DFT results

Compound  Theory  Remark  εs
amorphous 58Ta2O5–42La2O3 (mol%)  DFT-r2SCAN  a learned potential made the glass  20.1
amorphous As23Ge18Se59  DFT-r2SCAN  a learned potential made the glass  10.5
amorphous 57.5TiO2–14.9La2O3–27.6GeO2 (mol%)  DFT-r2SCAN  a learned potential made the glass  19.9
amorphous 30.5Al2O3–58.2HfO2–7.8Sc2O3–3.5Ta2O5 (mol%)  DFT-r2SCAN  a learned potential made the glass  15.7
a-As11Ge11Se78  DFT-r2SCAN  a learned potential made the glass  8.24
amorphous 71.8SnO2–20.5Ga2O3–7.7Al2O3 (mol%)  DFT-r2SCAN  a learned potential made the glass  13.7
amorphous 43.3GeO2–34TiO2–3.1Nb2O5–19.6TeO2 (mol%)  DFT-r2SCAN  a learned potential made the glass  13.7
a-Si75N25 (ρ = 2.448 g/cm³)  DFT-r2SCAN  a learned potential made the glass  13.2
amorphous 54.8TiO2–37.6SiO2–7.5Ta2O5 (mol%)  DFT-r2SCAN  a learned potential made the glass  11.6
a-B29N25H23Si23 (ρ = 1.845 g/cm³)  DFT-r2SCAN  a learned potential made the glass  7.31
a-Si23As18Se41Te18  DFT-r2SCAN  a learned potential made the glass  8.91
amorphous 72HfO2–20PbO–8TiO2 (mol%)  DFT-r2SCAN  a learned potential made the glass  19.5
amorphous 81.8Ta2O5–18.2HfO2 (mol%)  DFT-r2SCAN  a learned potential made the glass  18.1
amorphous 33.3La2O3–38.7HfO2–28ZrO2 (mol%)  DFT-r2SCAN  a learned potential made the glass  23.8
a-Ge37As17Se46  DFT-r2SCAN  a learned potential made the glass  14.2
a-Si0.88Y0.12O0.292N1.099  DFT-r2SCAN  a learned potential made the glass  9.07
a-Si53N31H16 (ρ = 2.322 g/cm³)  DFT-r2SCAN  a learned potential made the glass  10.5
a-Hf0.43Al0.26Zr0.26Y0.05O0.81N0.69  DFT-r2SCAN  a learned potential made the glass  24.3
amorphous 79.3SiO2–14.9Li2O–5.7ZnO (mol%)  DFT-r2SCAN  a learned potential made the glass  5.29
a-As44Se56  DFT-r2SCAN  a learned potential made the glass  10.5
amorphous 36.1In2O3–49ZnO–15WO3 (mol%)  DFT-r2SCAN  a learned potential made the glass  16.6
amorphous 64.5ZnO–9.3In2O3–13.1SnO2–13.1WO3 (mol%)  DFT-r2SCAN  a learned potential made the glass  15.4
amorphous 68.3SiO2–18.3La2O3–9.8MgO–3.7K2O (mol%)  DFT-r2SCAN  a learned potential made the glass  10.2
amorphous 70.9Al2O3–29.1SrO (mol%)  DFT-r2SCAN  a learned potential made the glass  9.06